Computed values

| compound | case | functional | remark | result |
|---|---|---|---|---|
| N2 on the TiN(111) surface passivated by 1 ML of oxygen in the next nitrogen lattice sites, a third of it O-H groups and the rest bare O | coverage 1.08 per nm², intact | r2SCAN+rVV10 | an idealized termination | closest nonbonded contact between adsorbate N and surface Ti 3.79 Å; largest change in d(N–N) from the free to the adsorbed molecule 0.000 Å |
| SiMe3(NEt2) adsorbed on hydroxylated anatase TiO2(001), with 4.7 terminal OH per nm² | coverage 0.78 per nm², intact | r2SCAN+rVV10 | the real surface's reconstruction is left out; at best metastable, as a reacted form is lower in r2SCAN+rVV10 | closest nonbonded contact between adsorbate N and surface Ti 3.04 Å; largest change in Si-N bond length on adsorption 0.051 Å; largest change in C-N bond length on adsorption 0.021 Å |